Formula & Space group & Theory & Result \\
\hline
C4H14F6N8S2Si & P-1 & r2SCAN+rVV10 & mean Bader basin volume V_Bader of Si 2.3 Å^3; mean Bader basin volume V_Bader of C 5.5 Å^3; mean Bader basin volume V_Bader of N 14.9 Å^3; mean Bader basin volume V_Bader of H 2.6 Å^3; mean Bader basin volume V_Bader of S 29.4 Å^3; mean Bader basin volume V_Bader of F 14.6 Å^3 \\
La₄CoPdI₂ & P2/m, #10 & r2SCAN+rVV10 & mean Bader basin volume V_Bader of La 25.9 Å^3; mean Bader basin volume V_Bader of Co 26.9 Å^3; mean Bader basin volume V_Bader of Pd 32.9 Å^3; mean Bader basin volume V_Bader of I 43.7 Å^3 \\
Ag2AuIn & I-4m2 & DFT-r2SCAN & mean Bader basin volume V_Bader of Ag 17.4 Å^3; mean Bader basin volume V_Bader of Au 21.4 Å^3; mean Bader basin volume V_Bader of In 17.2 Å^3 \\
K₂OsO₂(OH)₄ & I4/mmm, #139 & DFT-r2SCAN & mean Bader basin volume V_Bader of K 17.2 Å^3; mean Bader basin volume V_Bader of Os 9.8 Å^3; mean Bader basin volume V_Bader of O 14.5 Å^3; mean Bader basin volume V_Bader of H 1.9 Å^3 \\